[the study of a defect (r2SCAN, against HSE06's band edges, with one trapped carrier's self-interaction removed)] CaGe(BO₃)₂ (R-3, rhombohedral), Be_B center: dopant formation energy ΔEf at EF = E_VBM + Eg/2 = 0.97 eV
[the study of a defect (r2SCAN, against HSE06's band edges, with one trapped carrier's self-interaction removed)] sodium trititanate (Na₂Ti₃O₇) (P2₁/m, monoclinic), Al_Ti center: dopant formation energy ΔEf at EF = E_VBM + Eg/2 = 0.49 eV
[the study of a defect (r2SCAN+rVV10, against HSE06's band edges, with one trapped carrier's self-interaction removed)] K₃NaZn₁₂O₁₄ (potassium sodium zinc oxide) (Pm, monoclinic), Li_Zn center: dopant formation energy ΔEf at EF = E_VBM + Eg/2 = 0.29 eV
[the study of a defect (r2SCAN+rVV10, against HSE06's band edges, with one trapped carrier's self-interaction removed)] BeZrI₆ (beryllium zirconium iodide) (Cm, monoclinic), Li_Be center: dopant formation energy ΔEf at EF = E_VBM + Eg/2 = 0.81 eV
[the study of a defect (r2SCAN, against HSE06's band edges, with one trapped carrier's self-interaction removed)] La5Y5Th5H4O20F6 (Cm), Ca on Y's site: dopant formation energy ΔEf at EF = E_VBM + Eg/2 = 2.02 eV
[the study of a defect (r2SCAN+rVV10, against HSE06's band edges)] HfNBr (Pmmn), Sc on Hf's site: dopant formation energy ΔEf at EF = E_VBM + Eg/2 = 0.60 eV
[the study of a defect (r2SCAN+rVV10, against HSE06's band edges, with one trapped carrier's self-interaction removed)] Mg₂ZnTe₃ (magnesium zinc telluride) (Pnnm, orthorhombic), Li_Mg center: dopant formation energy ΔEf at EF = E_VBM + Eg/2 = 0.02 eV
[the study of a defect (r2SCAN, against HSE06's band edges, with one trapped carrier's self-interaction removed)] KSc(CO₃)₂ (R-3c, rhombohedral), B_C center: dopant formation energy ΔEf at EF = E_VBM + Eg/2 = 0.13 eV
[the study of a defect (r2SCAN, against HSE06's band edges, with one trapped carrier's self-interaction removed)] Cs₈LiZn₁₀AsS₁₆ (P1, triclinic), Na_Zn center: dopant formation energy ΔEf at EF = E_VBM + Eg/2 = -0.11 eV
[the study of a defect (r2SCAN, against HSE06's band edges, with one trapped carrier's self-interaction removed)] chalcopyrite silver aluminum selenide, Be_Al center: dopant formation energy ΔEf at EF = E_VBM + Eg/2 = 0.14 eV
[the study of a defect (r2SCAN+rVV10, against HSE06's band edges)] CdZn2O3 (R3m), Li on Zn's site: dopant formation energy ΔEf at EF = E_VBM + Eg/2 = 0.39 eV
[the study of a defect (r2SCAN, against HSE06's band edges, with one trapped carrier's self-interaction removed)] CuNbO₃ (copper niobium oxide) (C2/m, monoclinic), N_O center: dopant formation energy ΔEf at EF = E_VBM + Eg/2 = 2.97 eV
[the study of a defect (r2SCAN, against HSE06's band edges, with one trapped carrier's self-interaction removed)] chalcopyrite magnesium silicon arsenide (I-42d, tetragonal), Li_Mg center: dopant formation energy ΔEf at EF = E_VBM + Eg/2 = 0.34 eV
[the study of a defect (r2SCAN, against HSE06's band edges, with one trapped carrier's self-interaction removed)] YIn(BO3)2 (R-3), Be on B's site: dopant formation energy ΔEf at EF = E_VBM + Eg/2 = 0.77 eV
[the study of a defect (r2SCAN+rVV10, against HSE06's band edges, with one trapped carrier's self-interaction removed)] CsAlTe2 (C2/c), Be on Al's site: dopant formation energy ΔEf at EF = E_VBM + Eg/2 = 0.00 eV